Computed values

| crystal | space group | system | functional | remark | relaxation volume ΔV_rel of the 0 charge state [Å3] | biaxial strain coefficient of the formation energy, (001) plane, tensile strain positive, charge state q = 0 [meV/%] | lowest slope of formation energy vs. tensile strain among defect orientations, uniaxial stress along [100], charge 0 [meV/%] | highest slope of formation energy vs. tensile strain among defect orientations, uniaxial stress along [100], charge 0 [meV/%] |
|---|---|---|---|---|---|---|---|---|
| 4H-SiC | P63mc | N on C's site next to Ti on Si's site, in its lowest form at each charge | r²SCAN | not checked against measurements | 3.9 | -172 | -76 | -54 |